DFT results

gaseous TeF5 (name: tellurium pentafluoride) was studied in B2GP-PLYP-D3(BJ)//ωB97X-D3(BJ) (remark: not checked against measurements), where its vertical ionisation energy (VIE) equals 11.89 eV, its adiabatic ionisation potential (AIP) equals 10.70 eV, its electron affinity (vertical) equals 4.21 eV and its vertical detachment energy of the anion equals 5.98 eV.
The initial uptake of MoOCl4 with no inhibitor on bare Mo(110) versus chlorinated monoclinic HfO2(-111), with 2.3 terminal Cl and 6.9 bridging Cl per nm² (precursor at 10 Pa) was studied in transition-state theory on optB88-vdW//r²SCAN+rVV10 (no better than guessing on published processes) (remark: r2SCAN+rVV10 missed its lab check on sticking probabilities; first steps on ideal surfaces, not a film's selectivity; the limits are for a further step that takes 1 s or no time; this approach missed its lab check on selectivity; uptake on Mo(110) may be too high), where its lower limit of log10 of the uptake rate on Mo(110) over that on chlorinated HfO2 (250 °C) equals 8.2, its lower limit of log10 of the uptake rate on Mo(110) over that on chlorinated HfO2 (400 °C) equals 7.6, its lower limit of log10 of the uptake rate on Mo(110) over that on chlorinated HfO2 (550 °C) equals 7.1, its upper limit of log10 of the uptake rate on Mo(110) over that on chlorinated HfO2 (250 °C) equals 16.4, its upper limit of log10 of the uptake rate on Mo(110) over that on chlorinated HfO2 (400 °C) equals 16.6 and its upper limit of log10 of the uptake rate on Mo(110) over that on chlorinated HfO2 (550 °C) equals 16.7.
Within r2SCAN, an O atom (bonded to 3 Ga; 2.58 Å from the defect) at interstitial H (charge -1; as H on metal; nearest metals Ga at 1.7 Å, Ga at 1.8 Å, Ga at 2.6 Å, Ga at 3.2 Å and Ga at 3.4 Å) in Ga$_{2}$O$_{3}$ with an amorphous structure (remark: such values missed their lab check; a learned potential made the glass; usually not the lowest form at this charge) is found to have a ¹⁷O quadrupolar coupling constant C_Q of 5.64 MHz and an asymmetry η$_{Q}$ of the quadrupole coupling tensor of 0.19.
Within HSE06, WGe2 (space group Pnma) (r2SCAN structure, axes b < a < c) is found to have an a-axis ρ₀λ figure of merit in the constant-mean-free-path approximation of 110 ×10⁻¹⁶ Ω m², a ρ₀λ product along b (constant mean free path approximation) of 81.5 ×10⁻¹⁶ Ω m², a (ρ₀λ)_c, constant mean free path of 103 ×10⁻¹⁶ Ω m² and a ρ$_{0λ}$ from the directionally averaged conductivity in the constant-mean-free-path approximation of 96.6 ×10⁻¹⁶ Ω m².
Within DD-PBE0, interstitial Cu at the Σ5 (001) twist grain boundary in diamond-cubic Si (charge +1, one solute atom per 1.48 nm²) (remark: not checked against measurements; no finite-size charge correction) is found to have a lowest segregation energy, referenced to an interstitial site in bulk Si (negative values favour segregation) of -0.63 eV.
A F interstitial defect in hexagonal gallium(III) nitride (using elemental reference phases for the atomic chemical potentials) was studied in rev-vdW-DF2 with HSE06 band edges (remark: a lower state may be missing; not checked against measurements), where its ΔH$_{f}$ (E$_{F}$ = E$_{VBM}$ + E$_{g}$/2) equals 0.30 eV and its favored charge state for the Fermi level at the gap center equals -1 e.
Within r²SCAN+rVV10, antipolar Pbca-Hf$_{0.5}$Zr$_{0.5}$O$_{2}$ with 3.12% of the host cations replaced by lutetium and 3.12% by tantalum (0 GPa, Hf$_{15}$Zr$_{15}$LuTaO$_{64}$ quasirandom supercell, single configuration) is found to have an effective coordination number of lutetium of 6.9, an average length of bonds to Lu of 2.230 Å, an effective coordination number of hafnium of 6.8, an average length of bonds to Hf of 2.136 Å, an effective coordination number of zirconium of 6.8 and an average length of bonds to Zr of 2.147 Å.
Within PBEsol ΔSCF on r²SCAN+rVV10 geometries, a C atom (in C5H2F6O2; bonded to 2 C and O) of reacted hexafluoroacetylacetone (enol) (turned into C6H5F6O2 (with CH3 from the slab, on Si)) on CH$_{3}$-terminated amorphous SiO$_{2}$ (4.1 Si-CH$_{3}$ nm⁻²) (0.69 nm⁻² coverage) (remark: not checked against measurements; one small patch, and a learned potential made the glass; other products may be lower) is found to have a ΔE$_{B}$(C 1s) vs. C bonded to O and 2 C in Hhfac(g) (heavy-neighbor distances 1.31, 1.36 and 1.52 Å) of -2.30 eV.
Within scalar-relativistic Hartree-Fock, a neutral Na atom interacting with a neutral Pd atom in vacuum (state: lowest found, energy reference: free atoms) (remark: not checked against measurements) is found to have a potential energy of interaction with the atoms 1.1 Å apart of 55.43 eV, a potential energy of interaction with the atoms 1.2 Å apart of 35.72 eV, a potential energy of interaction with the atoms 1.3 Å apart of 22.88 eV, a potential energy of interaction with the atoms 1.4 Å apart of 14.85 eV, a potential energy of interaction with the atoms 1.5 Å apart of 9.813 eV and a potential energy of interaction with the atoms 1.6 Å apart of 6.545 eV.
Al on Si's site in a stack of amorphous SiO$_{2}$ between TaN(001) electrodes with 4.0 more O per nm² (interface 1, 2.4 Å from the electrode's outermost plane, site with 4 O neighbours, 8.0×10¹³ per cm²) was studied in LAK (remark: one site in one model; the defect moves or rebonds away from this site; includes another atom's leaving its site; only its sign was checked against measurements), where its electron injection barrier shift (positive = EWF increase) equals 0.39 eV.
Within CCSD(T)//ωB97X-D3(BJ), the homogeneous gas reaction in which AlCl3 and Al(CH3)3 swap ligands to yield Al(CH3)Cl2 and Al(CH3)2Cl (remark: not checked against measurements) is found to have an enthalpy of reaction at 298 K of -33.5 kJ/mol.
A Zn atom (bonded to 5 O; 3.97 Å from the defect) at interstitial H (charge -1; as H on metal; nearest metals Ga at 1.6 Å, Ga at 2.6 Å, In at 2.7 Å, Zn at 2.9 Å and Ga at 3.0 Å) in InGaZnO$_{4}$ with an amorphous structure was studied in r2SCAN (remark: such values missed their lab check; a learned potential made the glass; usually not the lowest form at this charge), where its ⁶⁷Zn quadrupolar coupling constant C_Q equals -24.8 MHz and its asymmetry η$_{Q}$ of the quadrupole coupling tensor equals 0.51.